[PET-MAD-S 1.6+D3(BJ) (machine-learned potential)] magnesium lanthanum copper phosphide MgLaCuP2 in No. 156: mean atomic volume = 20 Å3/atom
[SOGGA] magnesium silver titanium selenide MgAg2TiSe4 in No. 82: mean atomic volume = 25 Å3/atom
[PET-OMat-S (machine-learned potential)] praseodymium cobalt copper boride Pr2Co3CuB4 in No. 21: mean atomic volume = 13 Å3/atom
[r2SCAN] magnesium scandium tin oxide MgSc2SnO6 in No. 146, at p = 4 GPa: mean atomic volume = 11 Å3/atom